{"compound": "rhombohedral CsAgF6", "space_group": "No. 166", "system": "at p = 1.5 GPa", "method": "DSH", "theoretical band-gap energy [eV]": 6.10}
{"compound": "Ca4H3F5", "space_group": "P-43m", "method": "HSE06", "theoretical band-gap energy [eV]": 6.33}
{"compound": "orthorhombic Ga3AsP2", "space_group": "No. 36", "method": "B3LYP", "theoretical band-gap energy [eV]": 2.20}
{"compound": "rhombohedral In3Ga2P3Sb2", "space_group": "No. 160", "system": "+3% strain applied along the [1-100] axis", "method": "HSE06", "theoretical band-gap energy [eV]": 0.00}